Computed values

crystal & space group & case & theory & result \\
\hline
NbSe$_2$ (niobium diselenide) & C2/m, monoclinic & - & r2SCAN+D3(BJ) & electronic DOS in a window of about ±0.4 eV centered on the Fermi energy 0.532 states/eV per atom; maximum phonon frequency at Γ (simulation cell) 310.3 cm-1 \\
Ti$_6$ZrMoC$_4$ & R3m, rhombohedral & - & r2SCAN & electronic DOS in a window of about ±0.4 eV centered on the Fermi energy 0.646 states/eV per atom \\
Ag2P & Fm-3m & - & r2SCAN-L & electronic DOS in a window of about ±0.4 eV centered on the Fermi energy 0.463 states/eV per atom \\
AsSe & R-3m & - & rVV10 & electronic DOS in a window of about ±0.4 eV centered on the Fermi energy 0.649 states/eV per atom; maximum phonon frequency at Γ (simulation cell) 161.1 cm-1 \\
LuTi$_2$Al$_3$Ga & Fmm2, orthorhombic & - & r2SCAN & electronic DOS in a window of about ±0.4 eV centered on the Fermi energy 0.799 states/eV per atom; maximum phonon frequency at Γ (simulation cell) 387.7 cm-1; ΔE$_{mix}$ vs. I4/mmm LuTi$_2$Ga$_4$ and I4/mmm LuTi$_2$Al$_4$ -3.295 meV atom⁻¹ \\
CrAl$_3$ & I4/mmm, tetragonal & - & HSE06 & electronic DOS in a window of about ±0.4 eV centered on the Fermi energy 0.221 states/eV per atom; largest atomic spin magnetic moment 3.461 μ_B \\
LuTi$_2$Ga$_4$ & I4/mmm, tetragonal & - & OFR2 & electronic DOS in a window of about ±0.4 eV centered on the Fermi energy 0.743 states/eV per atom \\
MgPt$_2$Ni & C2/m, monoclinic & - & r2SCAN+rVV10 & electronic DOS in a window of about ±0.4 eV centered on the Fermi energy 0.645 states/eV per atom; spin polarization near the Fermi level -39.94 %; largest atomic spin magnetic moment 0.835 μ_B \\
Ti$_3$Sn$_2$S$_5$Se$_5$ & P3m1, trigonal & - & rVV10 & electronic DOS in a window of about ±0.4 eV centered on the Fermi energy 0.338 states/eV per atom \\
ordered Sr$_{0.5}$Ca$_{0.5}$Y$_2$Ag$_2$Au & Imm2, orthorhombic & - & optB88-vdW & electronic DOS in a window of about ±0.4 eV centered on the Fermi energy 0.696 states/eV per atom \\
TiNbB4 & Pmmm & 1 + 1 superlattice & LDA & electronic DOS in a window of about ±0.4 eV centered on the Fermi energy 0.256 states/eV per atom \\
Sn2Mo2SSe7 & P3m1 & - & rMS-RPBEl & electronic DOS in a window of about ±0.4 eV centered on the Fermi energy 0.241 states/eV per atom \\
TiSn$_3$S$_6$Te$_2$ & P3m1, trigonal & - & vdW-DF-cx & electronic DOS in a window of about ±0.4 eV centered on the Fermi energy 0.315 states/eV per atom \\
LaN & Fddd & on the lattice of LaO & LDA & electronic DOS in a window of about ±0.4 eV centered on the Fermi energy 0.369 states/eV per atom \\
In$_3$SbS$_2$ & Fmmm, orthorhombic & - & r2SCAN & electronic DOS in a window of about ±0.4 eV centered on the Fermi energy 0.292 states/eV per atom; maximum phonon frequency at Γ (simulation cell) 250.6 cm-1 \\
Mo3PdSe8 & R-3 & - & r2SCAN & electronic DOS in a window of about ±0.4 eV centered on the Fermi energy 0.299 states/eV per atom; spin polarization near the Fermi level -45.92 %; G$_{VRH}$ 53.24 GPa; Hill-averaged Young's modulus 135.6 GPa; maximum phonon frequency at Γ (simulation cell) 217.5 cm-1; largest atomic spin magnetic moment 1.631 μ_B \\